DFT results

* AuRb2CsF4 (Imm2): r2SCAN E_f -2.2 eV per atom
* GaAgSTe (I212121): MACE-MPA-0 (machine-learned potential) E_f -0.4 eV per atom
* Ge2Si3 (R-3m): PET-OMAD-S (machine-learned potential) mean phonon thermal conductivity κ_ph at a temperature of 300 K 55.77 W m⁻¹ K⁻¹, phonon thermal conductivity perpendicular to the c-axis at 300 K 63.68 W m⁻¹ K⁻¹, c-axis lattice thermal conductivity at 300 K 39.94 W m⁻¹ K⁻¹, Tr(κ_L)/3 at 300 K with zero isotopic mass variance 64.84 W m⁻¹ K⁻¹
* In4ZnAs4Se (R3m): PET-MAD-S 1.6 (machine-learned potential) lowest Γ-point phonon frequency excluding acoustic modes (imaginary reported as negative) 29.70 cm⁻¹, mean phonon thermal conductivity κ_ph at a temperature of 300 K 9.612 W m⁻¹ K⁻¹, phonon thermal conductivity perpendicular to the c-axis at 300 K 9.994 W m⁻¹ K⁻¹, Tr(κ_L)/3 at 300 K with zero isotopic mass variance 9.658 W m⁻¹ K⁻¹
* AlCu2Pt (I-4m2): MACE-MPA-0 (machine-learned potential) (remark: without LO-TO splitting) highest phonon wavenumber at q = 0 (without LO–TO splitting) 261 cm⁻¹
* Zn3CdS3Se (R3m): LDA cell volume per atom 21 A^3/atom
* HfZnN2 (I-42d): MVS electron effective mass 0.60 m_e
* Ga2Ni2YC (P4/mmm): PBEsol lowest Γ-point phonon frequency excluding acoustic modes (imaginary reported as negative) 29.68 cm⁻¹